Compound; Case; Functional; Remark; BE(Rh 3d5/2) relative to the Fermi edge with single-line experimental calibration [eV]; Rh 3d5/2 binding energy shift relative to the substrate peak [eV]; Rh 3d5/2 CLS in the initial-state approximation, relative to the substrate peak [eV]; ΔBE_final(Rh 3d5/2) vs. substrate peak [eV]
bare Rh(111); "surface Rh atom (bonded to 9 Rh, and to C of the adsorbate; 0.1 Å above the adsorbate-free surface's top heavy atom; one of 3 alike) beside the adsorbed product of the step NMe2* → NMe* + CH3* (earlier: NMe2 is adsorbed alone), coverage 1.01 per nm²"; r2SCAN ΔSCF on r2SCAN+rVV10 geometries; "its lab check passed, but had no case like this; the product may have lower forms"; 306.96; -0.25; -0.32; 0.07